Simulation summary

Calculations on Cs4BaSb2 (R3m) with r2SCAN meta-GGA yield a net magnetic moment μ of 0.00 μ_B/atom.